Simulation summary

compound & theory & net atomic charge of B in the product from Hirshfeld population analysis [e] & net atomic charge of Ge in the product from Hirshfeld population analysis [e] \\
\hline
gas-phase insertion pathway from BCl₃ + GeH₂ to BCl₂GeH₂Cl & ωB97X-D3(BJ) & 0.08 & 0.27 \\